Calculated properties

amorphous In-Ga-O with In:Ga = 1:1, random O atom, no defects by r2SCAN with half a core hole (remark: such values missed their lab check; a learned potential made the glass) => scatter (1σ) of the centroid of the O K-edge absorption (over 32 sites) 0.35 eV, centroid of the O K-edge absorption (over 528 to 548 eV, with 1 eV broadening, calibrated to ZnO's measured peak, mean over the 7 sites where it's bonded to 2 In and 1 Ga) 538.84 eV, centroid of the O K-edge absorption (over 528 to 548 eV, with 1 eV broadening, calibrated to ZnO's measured peak, mean over the 6 sites where it's bonded to 2 In and 2 Ga) 539.00 eV, centroid of the O K-edge absorption (over 528 to 548 eV, with 1 eV broadening, calibrated to ZnO's measured peak, mean over the 3 sites where it's bonded to 3 In) 538.37 eV, centroid of the O K-edge absorption (over 528 to 548 eV, with 1 eV broadening, calibrated to ZnO's measured peak, mean over the 5 sites where it's bonded to 3 In and 1 Ga) 538.60 eV, centroid of the O K-edge absorption (over 528 to 548 eV, with 1 eV broadening, calibrated to ZnO's measured peak, mean over the 8 sites where it's bonded to 1 In and 2 Ga) 539.16 eV
amorphous InGaZnO_x (In/Ga/Zn molar ratio 3/1/1), random O atom, no defects by r2SCAN with a full core hole (remark: such values missed their lab check; a learned potential made the glass) => scatter (1σ) of the centroid of the O K-edge absorption (over 32 sites) 0.23 eV, centroid of the O K-edge absorption (over 528 to 548 eV, with 1 eV broadening, calibrated to ZnO's measured peak, mean over the 8 sites where it's bonded to 2 In and 1 Ga) 538.42 eV, centroid of the O K-edge absorption (over 528 to 548 eV, with 1 eV broadening, calibrated to ZnO's measured peak, mean over the 3 sites where it's bonded to 2 In, 1 Ga and 1 Zn) 538.60 eV, centroid of the O K-edge absorption (over 528 to 548 eV, with 1 eV broadening, calibrated to ZnO's measured peak, mean over the 5 sites where it's bonded to 3 In) 538.16 eV, centroid of the O K-edge absorption (over 528 to 548 eV, with 1 eV broadening, calibrated to ZnO's measured peak, mean over the 7 sites where it's bonded to 3 In and 1 Ga) 538.44 eV, centroid of the O K-edge absorption (over 528 to 548 eV, with 1 eV broadening, calibrated to ZnO's measured peak, mean over the 4 sites where it's bonded to 4 In) 538.32 eV